orthorhombic Sc$_2$S$_2$Se (space group Immm) by PBEsol -> static relative permittivity 21
rhombohedral ordered Cs$_{0.5}$K$_{0.5}$H (space group R3m) by r²SCAN -> static relative permittivity 8
BaCaSbBr (space group R-3m) by PBEsol -> static relative permittivity 11
CsKAuSb (space group P21/m) by r²SCAN (remark: doubtful) -> static relative permittivity 11
Cs3KRb2Au3Br3 (space group Cm), on the lattice of Cs3KRb2Au3Cl3 by PBEsol -> static relative permittivity 6
Na2LiSb (space group P63/mmc) by PBEsol (remark: doubtful) -> static relative permittivity 13
tetragonal B$_2$CO (space group I-42d), P = 2.5 GPa by r²SCAN -> static relative permittivity 13
orthorhombic ordered MgSn$_{0.5}$Ge$_{0.5}$N$_2$ (space group Pmn2$_1$), uniaxial strain ∥ [100]: -1.5% by r²SCAN -> static relative permittivity 9
cubic lithium hexafluorotantalate (space group Fm-3m) by r²SCAN+D3(BJ)-ATM -> static relative permittivity 5
rhombohedral Cd$_2$YSbO$_6$ (space group R3) by r²SCAN -> static relative permittivity 15
tetragonal CsCl$_2$ (space group I4/mmm) by PBEsol -> static relative permittivity 9
hexagonal CaZn$_2$O$_3$ (space group P6$_3$mc) by PBEsol (remark: doubtful) -> static relative permittivity 10